Computed values

tetragonal SrTiO$_{3}$ [I4/mcm, tetragonal], Al atom occupying a Ti lattice site, net spin moment: 1 μB for charge 0, 0 μB for charge -1 by hybrid DFT (HSE06) (remark: one charge is never the lowest (negative U); depends on the cell's size; may include a distortion of the host itself; from an extrapolated curve; such values missed their lab check) → E$_{rel}$ (q = 0, from the q = -1 geometry) 0.94 eV, Huang-Rhys parameter for charge state 0, from the relaxed geometry of charge state -1 24
the reaction Al(hfac)* → Al* + hfac* on Cu(111), hfac: hexafluoroacetylacetonate by harmonic transition-state theory on optB88-vdW//rev-vdW-DF2 (remark: the same calculation in rev-vdW-DF2 missed its lab check on barriers) → log10 of the forward rate constant in s⁻¹ at 200 °C -8.3, log10 of the forward rate constant in s⁻¹ at 300 °C -4.3, log10 of the forward rate constant in s⁻¹ at 400 °C -1.5, lg(k$_{rev}$/s⁻¹) at 300 °C, site-normalised, unit coverages 13.1
cubic Y$_{2}$O$_{3}$, Co atom occupying an Y lattice site, charge -2, spin 1, on the Y site with 6 O at a mean 2.28 Å, about C1 symmetry, nucleus: O with 4 Y at 2.24 to 2.30 Å, 3.74 Å from the atom with the most spin by hybrid DFT (HSE06) → smallest-magnitude principal value of the ¹⁷O hyperfine tensor 2.69 MHz, oxygen-17 hyperfine interaction tensor eigenvalue with the middle absolute value 2.74 MHz, principal component of A(¹⁷O) with the largest absolute value 4.26 MHz, core correction A$_{1c}$ to the ¹⁷O Fermi-contact hyperfine coupling -0.53 MHz
amorphous InGaZnO4 (cooled at 270 K/ps), Zn atom (bonded to 4 O; 3.78 Å from the defect) at an O vacancy with one H 4.0 Å away (charge +1; as H on metal; the missing O was bonded to 1 In and 2 Zn; the metals nearest to the vacant site are Zn at 1.8 Å, In at 2.2 Å, Zn at 2.3 Å, In at 2.8 Å and Ga at 3.1 Å) by DFT (r2SCAN) (remark: such values missed their lab check; a learned potential made the glass; includes a lasting rearrangement of the glass) → QCC C_Q for Zn-67 32.0 MHz, η (EFG) 0.23